Computed values

With r2SCAN, we obtain for missing O atom with S added, near the boundary of amorphous HfO₂ on amorphous In₂O₃ (0.6 Å into the amorphous In2O3 from interface 1) (remark: one site in one model; a lower structure may be missing; the passivant doesn't stay bonded at the defect; not checked against measurements) an E_bind of S (isolated-atom reference, positive = stable against loss of the atom), E_F at the amorphous In₂O₃ VBM of 4.27 eV and a binding energy of S relative to a free S atom (positive if bound), Fermi level at midgap of amorphous In₂O₃ of 3.14 eV.

With HSE06, we obtain for a Si dangling bond (backed by one Ge, one O and one Si) with added S near the interface of HfO2/SiO2 on Si0.75Ge0.25(001) strained to Si (0.6 Å into the Si0.75Ge0.25 from interface 1, the upper (001) face of Si0.75Ge0.25 against SiO2) (remark: one site in one model; the site was built around H, so may be tight; a lower structure may be missing; the passivant also bonds to other atoms; the defect moves or rebonds away from this site; not checked against measurements) an E_bind of S (isolated-atom reference, positive = stable against loss of the atom), same charge +1 with and without the atom of 3.56 eV and an energy released on binding a free S atom when E_F lies at the top of the Si₀.₇₅Ge₀.₂₅ valence band of 3.56 eV.

With HISS, we obtain for missing O atom with S added, near the boundary of amorphous Al₂O₃ on amorphous InGaZn₄O₇ (0.2 Å into the amorphous Al2O3 from interface 1) (remark: one site in one model; not checked against measurements) an E_bind of S (isolated-atom reference, positive = stable against loss of the atom), same charge 0 with and without the atom of 4.93 eV and a binding energy E_b referenced to an isolated S atom, positive for a bound state, for the Fermi level at the conduction band minimum of amorphous InGaZn₄O₇ of 4.93 eV.

With HSE06, we obtain for a Si dangling bond (backed by three Si, a model of the Pb1 centre) with added S near the interface of Si(001)/SiO₂ system (0.7 Å into the Si from interface 2) (remark: one site in one model; the site was built around H, so may be tight; a lower structure may be missing; not checked against measurements) an E_bind of S (isolated-atom reference, positive = stable against loss of the atom), same charge -1 with and without the atom of 3.57 eV and a sulfur binding energy referenced to the free atom for a Fermi level at the silicon conduction band edge (positive when bound) of 3.57 eV.

Calculations on an O vacancy with added S near the interface of amorphous Al2O3 on amorphous InGaZnO4 (0.2 Å into the amorphous InGaZnO4 from interface 1) with HSE06 (remark: one site in one model; a lower structure may be missing; includes a wider rearrangement of the stack; not checked against measurements) yield an E_bind of S (isolated-atom reference, positive = stable against loss of the atom), E_F at the amorphous InGaZnO₄ VBM of 6.50 eV and a binding energy of S relative to a free S atom (positive if bound), Fermi level at midgap of amorphous InGaZnO₄ of 3.88 eV.